First-principles data

When Ba2PtSb3 (Fmmm) is calculated with r2SCAN+rVV10, the main component Vzz of the EFG tensor at Pt is -19.3 ×10²¹ V/m² and the Pt-site field-gradient asymmetry parameter is 0.74.